When a surface Pd atom (bonded to 9 Pd, and to Cl and Mo of the adsorbate; 0.1 Å above the adsorbate-free surface's top heavy atom) beside the adsorbed product of the step MoO2Cl2 → MoO2Cl* + Cl* on clean Pd(111) surface (adsorbed at a surface density of 0.95 × 10¹⁴ per cm²) is calculated with PBEsol ΔSCF on r²SCAN+rVV10 geometries (remark: its lab check passed, but had no case like this; the product may have lower forms), the EB(Pd 3d5/2) (EF = 0, calibrated to one experimental line) is 335.21 eV and the XPS chemical shift of Pd 3d5/2 from the substrate component is 0.13 eV.
When the gas-phase dissociative ionization e⁻ + CHClBr → CClBr⁺ + H + 2 e⁻ is calculated with B2GP-PLYP-D3(BJ)//ωB97X-D3(BJ) (remark: not checked against measurements), the thermochemical onset at 0 K is 12.54 eV.
When substitutional N at the O site in low-density amorphous InGaZnO4 (ρ = 5.24 g/cm³) (O site with Ga–O = 1.82 Å, Zn–O = 1.90 Å and In–O = 2.11 Å before defect formation) is calculated with HSE06 hybrid DFT (remark: a learned potential made the glass; not checked against measurements, and a related check on crystals missed; a single hole may be bound too weakly; one site in one model; includes a lasting rearrangement of the glass), the effective correlation energy U_eff is 0.68 eV.
We ran r2SCAN meta-GGA on monoclinic (P21/c) HfO2 with Zn on 9.38% of the cation sites and compensating vacancies on 4.69% of the O sites (stress-free, one quasi-random Hf29Zn3O61 cell) (remark: not checked against measurements) and found that its total energy relative to the ferroelectric orthorhombic phase (Pca21) is -46.1 meV per formula unit.